Computed values

ordered W0.6Mo0.4Cl3 (space group C2/m) by r2SCAN+U+rVV10 -> ΔHf -1.17 eV/atom
SrHCl (space group P4/nmm) by r2SCAN+rVV10 -> theoretical density 3.57 g/cm3, decomposition energy ΔEd (compound minus competing phases) -55 meV/atom, energy of cohesion 3.75 eV/atom; vs measured: density 3.48 g/cm³ (PbClF type, 298 K)
zinc tin chloride ZnSn2Cl6 (space group P2/c) by HSE -> calculated Eg^dir 4.17 eV
chromium cobalt boride Cr2CoB2 (space group Immm) by r²SCAN -> ΔHf -0.27 eV/atom
strontium chromium oxide Sr3Cr2O8 (space group C2), double counting: following, kelvin: 600 by PBEsol+DMFT at 600 K -> share of the density of states projected onto magnetic ions at the poorer edge of that gap 0.0 %
Ca2(OH)4·3H2O (space group C2), compare: mixture by LDA against the same mixture -> LDA energy relative to the mixture of competing phases 3 meV/atom
BaTa2Se3S (space group Cmm2) by HSE -> calculated Eg^dir 0.84 eV
sodium cadmium fluoride Na2CdF4 (space group I-42d) by r²SCAN -> theoretical density 4.66 g/cm3, decomposition energy ΔEd (compound minus competing phases) 23 meV/atom, energy of cohesion 3.70 eV/atom